Calculated properties

Formula & Case & Functional & Remark & Initial-state Ge 2p binding-energy shift from the perfect crystal (mean over 3 atoms 3.0 Å from the defect's centre) [eV] & Initial-state Ge 2p binding-energy shift from the perfect crystal (mean over 2 atoms 3.2 Å from the defect's centre) [eV] & Initial-state Ge 2p binding-energy shift from the perfect crystal (one atom 3.3 Å from the defect's centre) [eV] & Initial-state Ge 2p binding-energy shift from the perfect crystal (mean over 2 atoms 4.1 Å from the defect's centre) [eV] & Initial-state Ge 2p binding-energy shift from the perfect crystal (mean over 3 atoms 4.2 Å from the defect's centre) [eV] & Initial-state Ge 2p binding-energy shift from the perfect crystal (mean over 3 atoms 5.0 Å from the defect's centre) [eV] \\
\hline
Ge-I & substitutional tin next to substitutional phosphorus, defect charge +1, lattice constants taken from experiment & r2SCAN & such values missed their lab check; one k-point can split like atoms by about 0.3 eV & 0.62 & 0.12 & 0.12 & 0.27 & 0.27 & 0.22 \\